* carbon (space group Fd-3m), substitutional hydrogen atom: DD-RSH-CAM minimum H–C interatomic distance in charge state +1 1.06 Å, displacement of H from the lattice site in charge state +1 0.63 Å, minimum H–C interatomic distance in charge state 0 1.07 Å, displacement of H from the lattice site in charge state 0 0.59 Å, minimum H–C interatomic distance in charge state -1 1.07 Å, displacement of H from the lattice site in charge state -1 0.59 Å
* 3C-SiC (space group F-43m), interstitial H: r2SCAN minimum H–C interatomic distance in charge state +1 1.11 Å, minimum H–Si interatomic distance in charge state -1 1.80 Å